Crystal  Case  Functional  Remark  Energy of removal at the most favourable site found, using surface ligands where any are needed [eV]
silicon (111), monolayer hydrogen-terminated (one H per top Si atom), after 5.2 H per nm² are replaced by iodine  removal of one surface atom as SiI2(g), 1.15 nm² cell  r2SCAN+rVV10  not checked against measurements; an upper bound  6.06